First-principles data

B substituting for Si at the (011) twin boundary in C54 TiSi2, substituting for Si 2.0 Å from the boundary plane, one solute atom per 1.13 nm², with a the shortest axis and c the longest by r2SCAN meta-GGA (remark: not checked against measurements) → energy change on moving the solute from a substitutional site in bulk TiSi2 to the segregation site -0.12 eV